Calculated properties

crystal	symmetry	theory	result
C6H4MoN6O8Zn2	I-42m	r2SCAN+rVV10 shifted to the HSE06 gap	threshold energy for direct absorption of 1 per micrometer 3.51 eV; calculated absorption threshold measured from the band-gap energy 0.00 eV; threshold energy for direct absorption of 10 per micrometer 3.53 eV; absorption coefficient at 589 nm from direct transitions 0.00 per μm; ideal solar cell efficiency for a 0.5 μm thick absorber with direct absorption only 1.2 %
Nb3V8Pt	R3m, no. 160	r2SCAN meta-GGA	11 component of the elastic stiffness tensor in Voigt notation 299 GPa; 12 component of the elastic stiffness tensor in Voigt notation 148 GPa; 13 component of the elastic stiffness tensor in Voigt notation 151 GPa; 33 component of the elastic stiffness tensor in Voigt notation 303 GPa; 44 component of the elastic stiffness tensor in Voigt notation 66.8 GPa; 14 component of the elastic stiffness tensor in Voigt notation 0.3 GPa